First-principles data

intermetallic Mo$_{3}$Al (space group Pm$\bar{3}$n, cubic), V_Al–P complex
functional: RPBE on rescaled r2SCAN geometries
remark: not checked against measurements
base-10 logarithm of the number of vacancies per host atom needed to bind half of the phosphorus atoms at 100 °C: -99.3
base-10 logarithm of the number of vacancies per host atom needed to bind half of the phosphorus atoms at 400 °C: -55.1
base-10 logarithm of the number of vacancies per host atom needed to bind half of the phosphorus atoms at 800 °C: -34.6